DFT results

Within LDA, Pb2Se3S (Fmm2) (remark: doubtful: the cell and its end members may not have kept one structure) is found to have a ΔE_mix vs. I4/mcm PbSe2 and I4/mcm PbS2 of 15.88 meV/atom.